anion-first Ga3InAs4-on-GaAs heterojunction at a strain of +0% by DFT (PBEsol) -> magnitude of the lattice strain in the barrier layer 1.85 %
Cu: the Cu(100) surface with 1 O and 1 H added, structure 9de857 by PBEsol -> ΔE vs. initial structure -0.80 eV
RbIn(OH)4 in I-4 by DFT (r2SCAN) -> mass density 3.46 g/cc, formation energy ΔE_cp relative to the most competing phases 98 meV per atom, crystal binding energy relative to isolated atoms 3.69 eV atom⁻¹
L21 InAu2Sc(1 1 1) surface by r2SCAN+rVV10 -> surface energy σ 1.34 J/m²
HfO2: polar orthorhombic HfO2 with 1 Al and 3 H added, and 1 Hf removed, structure be2026 by PBEsol -> ΔE vs. initial structure -0.89 eV
Ga17In19N36:Hg (400 nm thick, background doping 1e18 cm⁻³) by HSE06 with charge correction, band edges from PBE+U corrected to HSE06 -> E_t − E_v 0.7422 eV
monoclinic SnMgI4 in C2/m, monoclinic by r2SCAN+rVV10 -> V/N 37.7 A^3/atom
N2 on MgO(001) at −1% strain by PBE-D3 -> separation between adsorbate and surface site 2.53 angstrom, change in the vacuum level -0.087 eV
PdPb2 in P-3m1 by DFT (r2SCAN) -> calculated band gap E_g 0.00 eV [expt.: PdPb2 (C16, I4/mcm): band gap = 0 eV (a metal, no gap)]
Th2Co2Bi in Pmmn by r2SCAN+rVV10 -> calculated band gap E_g 0.00 eV
monoclinic MnOCl in P21/m, monoclinic by r2SCAN+rVV10 -> net magnetization 0.00 μB/atom
orthorhombic MgTlCl3 in Cmcm, orthorhombic, without spin polarization by r2SCAN+rVV10 -> calculated smallest direct band-gap energy E_g,dir 4.21 eV
cubic CoO in Fm-3m, cubic, neutral O vacancy defect (Vac_O) by r2SCAN+U -> change in net spin moment caused by a single vacancy 0.00 μ_B
hexagonal Sn5Rh6B2 in P-62m, hexagonal by DFT (r2SCAN) -> ΔE_f -0.47 eV atom⁻¹
rhombohedral YKTe2 in R-3m, rhombohedral, substitutional Sb on the Te site (Sb_Te) by r2SCAN+rVV10, against HSE06's band edges -> acceptor ionization energy 0.69 eV, ionisation energy of the defect's deepest level with respect to the closer band edge 0.69 eV
tetragonal BaCsAs(1 0 1) surface in P4/nmm, tetragonal by r2SCAN+rVV10 -> surface energy σ 0.36 J/m²